Computed values

compound & system & theory & remark & adsorbed-product state energy with respect to the isolated reactants [eV] \\
\hline
bare Ru(0001) surface & reaction Ru(tmm)(CO)3 → Ru(tmm)(CO)2* + CO* (Ru(tmm)(CO)3 = tricarbonyl(trimethylenemethane)ruthenium) at a full inhibitor layer of ethanethiol (bound by EtSH → C2H5S* + ½ H2; 6.3 per nm²), less one molecule per cell,, 1.57 nm² cell & r²SCAN+rVV10 & not checked against measurements; a spectator ligand has slipped on or left its metal; the inhibitors move aside, over an unknown barrier & 0.15 \\